PET-OMAD-S (machine-learned potential) gives cubic BAs a mean lattice thermal conductivity at 300 K of 726.5 W/(m K) and a mean lattice thermal conductivity at 300 K with a single isotope of each element of 787.7 W/(m K). Experiment gives it a thermal conductivity of 1300 W/(m K) (cubic).

PET-OMAD-S+D3(BJ) (machine-learned potential) predicts that zinc-blende ZnS (space group F-43m) (at 3 GPa) has a mean lattice thermal conductivity at 300 K of 44.07 W/(m K) and a mean lattice thermal conductivity at 300 K with a single isotope of each element of 51.92 W/(m K). Experimentally, ZnS (cubic, F-43m) at ambient pressure has a thermal conductivity of 0.27 W/(cm K), or 27 W/(m K) (300 K).

GGA-PBEsol gives cubic ZnTe a mean lattice thermal conductivity at 300 K of 22.27 W/(m K) and a mean lattice thermal conductivity at 300 K with a single isotope of each element of 23.56 W/(m K). As measured, ZnTe (F-43m) has a thermal conductivity of 0.18 W/(cm K) (cubic, 300 K).

PET-OMAD-S (machine-learned potential) predicts that NaCl-type BaSe has a mean lattice thermal conductivity at 300 K of 5.969 W/(m K) and a mean lattice thermal conductivity at 300 K with a single isotope of each element of 6.062 W/(m K).